trigonal CdIrTeO₆ (space group P3̄1c, no. 163) by r2SCAN => enthalpy of formation -1.07 eV/atom
orthorhombic Sr₂Cu₃Au (space group Fmmm, no. 69) by r2SCAN => enthalpy of formation -0.26 eV/atom
NbV2W (space group Fm-3m) by r2SCAN => enthalpy of formation -0.01 eV/atom
BaCa2LaIr (space group P4/mmm) by r2SCAN => enthalpy of formation -0.32 eV/atom
cubic Sc₆Sn₂ON (space group Fm3̄m, no. 225) by r2SCAN => enthalpy of formation -1.46 eV/atom
monoclinic Na₂MnFeO₄ (space group P2/m, no. 10) by r²SCAN+U => enthalpy of formation -1.90 eV/atom
YCrTaO6 (space group P-31c) by r²SCAN+U => enthalpy of formation -3.05 eV/atom
monoclinic Cs₂CuF₈ (space group C2/m, no. 12) by r2SCAN => enthalpy of formation -1.80 eV/atom
As2SeS2 (space group R-3m) by r²SCAN+rVV10 => enthalpy of formation -0.05 eV/atom
trigonal CsSnSbI₆ (space group P312, no. 149) by r²SCAN+rVV10 => enthalpy of formation -0.70 eV/atom
orthorhombic rubidium tetrafluoroaluminate (space group Pmmn, no. 59) by r2SCAN => enthalpy of formation -3.65 eV/atom
Ba3SrCa5 (space group P63/mcm) by r2SCAN => enthalpy of formation 0.04 eV/atom